DFT results

We ran PBEsol on TlCl [Fm-3m] and found that its calculated widest DOS gap near the Fermi level E_F is 2.091 eV and its calculated electronic gap between occupied and empty levels is 2.091 eV. Experimentally, TlCl (CsCl structure, Pm-3m) has a band gap of 3.25 eV (4.2 K, indirect, X6+ to R6-).
We ran SOGGA11 on Mg2C3 [Pnnm] and found that its calculated widest DOS gap near the Fermi level E_F is 1.538 eV and its calculated electronic gap between occupied and empty levels is 1.538 eV.
We ran HSE06 on a neutral actinium monovacancy in monoclinic sodium actinium yttrium selenide Na2AcYSe4 [P2/m] (cell size N_atoms = 32) and found that its calculated widest DOS gap near the Fermi level E_F is 2.105 eV, its calculated electronic gap between occupied and empty levels is 0.000 eV, its total magnetic moment per cell is 3 μB and its highest spin moment of any atom is 0.353 μB.
We ran DD-RSH-CAM on a neutral fluorine self-interstitial in cubic rubidium magnesium cadmium fluoride Rb2MgCdF6 [Fm-3m] (cell size N_atoms = 30) (remark: doubtful) and found that its calculated widest DOS gap near the Fermi level E_F is 8.205 eV.
When a neutral Cd vacancy (site 3 of 8) in Cd8S4SeTe3 [P1] (32-atom cell) is calculated with mBEEF (remark: doubtful: the moment doesn't fit the electron count, so bands are partly filled on this k-mesh), the calculated widest DOS gap near the Fermi level E_F is 0.702 eV and the calculated electronic gap between occupied and empty levels is 0.000 eV.
When orthorhombic indium aluminum gallium antimonide InAlGa6Sb8 [Fmm2] (distant dopant pair) is calculated with r2SCAN, the calculated widest DOS gap near the Fermi level E_F is 0.472 eV and the calculated electronic gap between occupied and empty levels is 0.472 eV.
We ran HSE06 on barium incorporated on the cesium sublattice in tetragonal cesium calcium fluoride Cs2CaF4 [I4/mmm] (1/10 substitution) and found that its calculated widest DOS gap near the Fermi level E_F is 7.763 eV and its calculated electronic gap between occupied and empty levels is 0.000 eV.
When neutral aluminum on the antimony site (next to 1 Al and 3 Ga) in rhombohedral gallium aluminum antimonide Ga4Al3Sb7 [R3] (cell size N_atoms = 28) is calculated with LDA, the calculated widest DOS gap near the Fermi level E_F is 0.380 eV and the calculated electronic gap between occupied and empty levels is 0.000 eV.
When monoclinic indium gallium aluminum nitride InGaAlN3 [Cc] is calculated with mBJ, the calculated widest DOS gap near the Fermi level E_F is 2.772 eV and the calculated electronic gap between occupied and empty levels is 2.772 eV.
We ran HSE06 on a neutral sulfur monovacancy in trigonal BaZnS2O8 [P-3] (cell size N_atoms = 36) and found that its calculated widest DOS gap near the Fermi level E_F is 3.308 eV, its calculated electronic gap between occupied and empty levels is 3.308 eV, its total magnetic moment per cell is 6 μB and its highest spin moment of any atom is 1.429 μB.
When V2IrCoSi2 [Pm] is calculated with r2SCAN+rVV10, the calculated widest DOS gap near the Fermi level E_F is 0.483 eV and the calculated electronic gap between occupied and empty levels is 0.483 eV.
When triclinic BaSc2Se4O12 [P-1] is calculated with HISS, the calculated widest DOS gap near the Fermi level E_F is 6.415 eV and the calculated electronic gap between occupied and empty levels is 6.415 eV.